First-principles data

Calculations on NbTiO4 in P-421m with SevenNet-l3i5 (machine-learned potential) yield an elastic constant C44 of 73.36 GPa and a highest zone-centre vibration of the computed cell of 580.9 cm⁻¹.
Calculations on ordered Al0.5Ga0.5Sb in P3m1 with DFT-PBEsol yield an elastic constant C44 of 22.99 GPa, a Poisson's ratio (Hill average) of 0.266, a longitudinal speed of sound in a polycrystal of 4.324 km/s, a transverse speed of sound in a polycrystal of 2.440 km/s and an elastic Debye temperature of 263.5 K.
With MACE-MPA-0 (machine-learned potential), we obtain for Sn2AuCoHf2 in R3m an elastic constant C44 of 58.26 GPa.
With PET-OMat-S (machine-learned potential), we obtain for In2Ga3P5 in R3m an elastic constant C44 of 34.42 GPa.
With PET-OMat-S (machine-learned potential), we obtain for ordered In0.6Al0.4P in R3m an elastic constant C44 of 32.28 GPa, a Poisson's ratio (Hill average) of 0.270, a Vickers hardness (empirical estimate) of 5.486 GPa, a longitudinal speed of sound in a polycrystal of 5.497 km/s, a transverse speed of sound in a polycrystal of 3.086 km/s and an elastic Debye temperature of 354.1 K.
Calculations on MgSn2PbO4 in I4mm with SevenNet-l3i5+D3(BJ) (machine-learned potential) yield an elastic constant C44 of 10.45 GPa, a highest zone-centre vibration of the computed cell of 520.3 cm⁻¹ and a Poisson's ratio (Hill average) of 0.299.
Calculations on Pd3Rh2Fe5 in P4/mmm with PET-OMat-S (machine-learned potential) yield an elastic constant C44 of 98.27 GPa and a highest zone-centre vibration of the computed cell of 240.6 cm⁻¹.
With PET-OMat-S (machine-learned potential), we obtain for CoFeCrScO6 in R3 an elastic constant C44 of 106.8 GPa, a highest zone-centre vibration of the computed cell of 641.4 cm⁻¹ and an energy of mixing from Cr2FeCoO6 and Sc2FeCoO6 in the R3 structure of -2.484 meV/atom.
Calculations on Sb2STe2 in R3m with PET-OMAD-S+D3(BJ) (machine-learned potential) yield an elastic constant C44 of 38.02 GPa.
Calculations on ZrMnO3 in R3c with PET-OMat-S (machine-learned potential) (remark: not the ground state) yield an elastic constant C44 of 67.41 GPa, a Poisson's ratio (Hill average) of 0.321, a longitudinal speed of sound in a polycrystal of 6.920 km/s, a transverse speed of sound in a polycrystal of 3.555 km/s and an elastic Debye temperature of 510.2 K.
With SevenNet-l3i5 (machine-learned potential), we obtain for Ni2Fe in I4/mmm an elastic constant C44 of 115.5 GPa.
With GFN1-xTB (tight binding), we obtain for Si5Ge2Sn3 in R3m an elastic constant C44 of 23.18 GPa, a Poisson's ratio (Hill average) of 0.326 and a Vickers hardness (empirical estimate) of 4.010 GPa.
Calculations on Sn2CuAu in P-3m1 with PET-OMat-S (machine-learned potential) yield an elastic constant C44 of 31.29 GPa.
With SevenNet-l3i5 (machine-learned potential), we obtain for GaAlAsSb in P3m1 an elastic constant C44 of 21.29 GPa.
Calculations on InGaNAs in P3m1 with PET-OMat-S (machine-learned potential) yield an elastic constant C44 of 27.12 GPa.
With PET-OMAD-S (machine-learned potential), we obtain for W2TaN3 in P-6m2 an elastic constant C44 of 100.3 GPa and a Poisson's ratio (Hill average) of 0.325.